Calculated properties

We ran PBEsol on CrB-type SrSi (Cmcm) and found that its lowest zone-center optical phonon frequency (negative if imaginary) is 109.9 1/cm.
We ran PBEsol on rock-salt lead monoselenide ([001]–[110] shear strain: +5.4%) and found that its lowest zone-center optical phonon frequency (negative if imaginary) is 41.88 1/cm.
We ran HSE06 on hexagonal ZrPtGa intermetallic (P6_3/mmc, hexagonal) and found that its lowest zone-center optical phonon frequency (negative if imaginary) is 45.82 1/cm.
When TlCuHfSe3 (Cmcm) is calculated with PBEsol, the lowest zone-center optical phonon frequency (negative if imaginary) is 29.09 1/cm, the directionally averaged lattice thermal conductivity κL at 300 K is 0.945 W/m·K and the mean phonon thermal conductivity κph at 300 K, excluding phonon-isotope scattering is 0.952 W/m·K.